Simulation summary

Ra2MnNbO6 [I4/mmm, No. 139]
functional: r2SCAN+U
basal-plane hole effective mass: 2.9 mₑ
hole eff. mass (c direction): 0.37 mₑ

CsPCl4 [C2/m, No. 12]
functional: r2SCAN+rVV10
valence-band hole effective mass at an angle of 19° to c: 3.1 mₑ
hole effective mass m_h* at 19° from the (100) normal: 6.9 mₑ
hole eff. mass (b direction): 12 mₑ